Calculated properties

1. trigonal YZrSbO6 (P-31c): v2-sregTM calculated VBM–CBM gap 3.9 eV